Simulation summary

transition-state theory on r2SCAN+rVV10 gives tricarbonyl(trimethylenemethane)ruthenium adsorbed on a full inhibitor layer of aniline (bound by aniline → aniline*; 3.3 per nm²) on amorphous HfO2 with 6.7 F per nm² (1.19 nm² cell) (remark: not checked against measurements; one patch of a glass that a learned potential made; the slab has a lower form; with estimated vibrations) a Arrhenius activation energy of molecular desorption (250 °C) of 0.50 eV, a log10 of the prefactor of molecular desorption in s⁻¹ (250 °C) of 17.6, a log10 of the rate constant of molecular desorption in s⁻¹ (150 °C) of 11.6 and a log10 of the rate constant of molecular desorption in s⁻¹ (250 °C) of 12.7.
optB88-vdW//r2SCAN+rVV10 predicts that imidazole adsorbed on clean (0001) surface of ruthenium (1.01 nm² surface unit cell) (remark: not checked against measurements) has a molecular adsorption energy (negative if bound) of -1.55 eV.
r2SCAN+rVV10 gives the reaction Si-H* + MoOCl4 → Si-MoOCl3* + HCl on NH<sub>2</sub>- and H-passivated Si(100)-(2×1) with one of each on every dimer and the NH<sub>2</sub> groups lined up on a single side of the row (1.18 nm² surface unit cell) a length of the new Mo-Si bond in the product of 2.55 Å.
optB88-vdW//r2SCAN+rVV10 predicts that the reaction Mo(CO)6 → Mo(CO)5* + CO* at a full inhibitor layer of 1-hexyne (bound by BuCCH → C6H9* + ½ H2; 5.6 per nm²) on clean TiN(100) (1.78 nm² surface unit cell) (remark: not checked against measurements; from a constrained structure, not a true saddle; its electronic state is in doubt; the inhibitors move aside, over an unknown barrier) has an activation barrier (from the adsorbed state) of 4.27 eV.
transition-state theory on ωB97M-V//r2SCAN+rVV10 predicts that the reaction O-H* + RuCpEt(CO)2 → O-Ru(C5H5)(CO)2* + C2H6 (RuCpEt(CO)2 = dicarbonyl(cyclopentadienyl)(ethyl)ruthenium) at a full inhibitor layer of bis(dimethylamino)dimethylsilane (bound by SiMe2(NMe2)2 + H* → SiC4H12N* + C2H7N; 2.1 per nm²), less one molecule per cell, on amorphous SiO2 with 4.1 OH per nm² (1.45 nm² cell, gas at 10 Pa) (remark: not checked against measurements; one patch of a glass that a learned potential made; the reference layer relaxed to a lower form; the slab has a lower form; with estimated vibrations) has a log10 of the net rate per site in s⁻¹, ignoring competing reactions (150 °C) of -12.8, a log10 of the net rate per site in s⁻¹, ignoring competing reactions (250 °C) of -10.6 and a log10 of the net rate per site in s⁻¹, ignoring competing reactions (350 °C) of -9.1.
transition-state theory on optB88-vdW//r2SCAN+rVV10 gives the reaction HfCp(NMe2)3 → C11H22HfN3* + H* (by C-H scission; HfCp(NMe2)3 = (cyclopentadienyl)tris(dimethylamido)hafnium) at a full inhibitor layer of butyltrihydroxysilane (bound by Si(nBu)(OH)3 → SiC4H11O3* + ½ H2; 5.4 per nm²) on clean (110) surface of tungsten (1.48 nm² supercell, gas pressure 10 Pa) (remark: not checked against measurements; a surface atom is drawn up, over an unknown barrier; from a constrained structure, not a true saddle; its electronic state is in doubt; with estimated vibrations) a log10 of the rate constant of the reaction from the adsorbed state in s⁻¹ (250 °C) of -84.4.
r2SCAN+rVV10 gives the reaction MoO2Cl2 → MoO2Cl* + Cl* at a full inhibitor layer of hexanethiol (bound by HexSH → C6H13S* + ½ H2; 5.9 per nm²), less one molecule per cell, on bare Mo(110) (1.54 nm² cell) (remark: the inhibitors move aside, over an unknown barrier; the reference layer relaxed to a lower form) a reacting Mo-Cl distance at the transition state (shorter of two) of 2.58 Å, a reacting Mo-Cl distance at the transition state (longer of two) of 3.21 Å and a reacting Mo-Mo distance at the transition state of 2.80 Å.
transition-state theory on r2SCAN+rVV10 predicts that the reaction Ir(MeCp)(chd) → Ir(chd)* + MeCp* (Ir(MeCp)(chd) = (1,3-cyclohexadiene)(methylcyclopentadienyl)iridium) at a full inhibitor layer of aniline (bound by aniline → C6H6N* + ½ H2; 5.4 per nm²), less one molecule per cell, on clean (111) surface of copper (1.48 nm² supercell, gas pressure 10 Pa) (remark: not checked against measurements; a surface atom is drawn up, over an unknown barrier; from a constrained structure, not a true saddle; the final products' energy is unknown; the inhibitors move aside, over an unknown barrier; with estimated vibrations) has a log10 of the net rate per site in s⁻¹, ignoring competing reactions (150 °C) of -32.2, a log10 of the net rate per site in s⁻¹, ignoring competing reactions (250 °C) of -26.2 and a log10 of the net rate per site in s⁻¹, ignoring competing reactions (350 °C) of -22.0.
HSE06-D3(BJ)//r2SCAN+rVV10 gives the reaction O-H* + WCl5 → O-WCl4* + HCl at a full inhibitor layer of bis(dimethylamino)dimethylsilane (bound by SiMe2(NMe2)2 + H* → SiC4H12N* + C2H7N; 1.8 per nm²) on amorphous Al2O3 with 7.2 OH per nm² (1.11 nm² cell) (remark: not checked against measurements; one patch of a glass that a learned potential made; the slab has a lower form; the top may be a constrained point on the way into the layer) a transition-state energy (relative to the separated reactants) of -0.55 eV and a shift of the transition-state energy by the inhibitor (inhibited less uninhibited surface, each at its best site) of 0.99 eV.
transition-state theory on HSE06-D3(BJ)//r2SCAN+rVV10 predicts that the reaction Ru(tmm)(CO)3 → Ru(tmm)(CO)2* + CO (Ru(tmm)(CO)3 = tricarbonyl(trimethylenemethane)ruthenium) at a full inhibitor layer of aniline (bound by aniline + OH* → C6H6N* + H2O; 3.3 per nm²) on OH-terminated hexagonal La<sub>2</sub>O<sub>3</sub>(0001) at a coverage of 10.0 OH nm⁻² (1.20 nm² supercell, gas pressure 10 Pa) (remark: not checked against measurements; from a constrained structure, not a true saddle; the final products' energy is unknown; the slab has a lower form; the surface has many forms, and lower ones may exist; with estimated vibrations) has a log10 of the net rate per site in s⁻¹, ignoring competing reactions (150 °C) of -38.1, a log10 of the net rate per site in s⁻¹, ignoring competing reactions (250 °C) of -31.1 and a log10 of the net rate per site in s⁻¹, ignoring competing reactions (350 °C) of -26.3.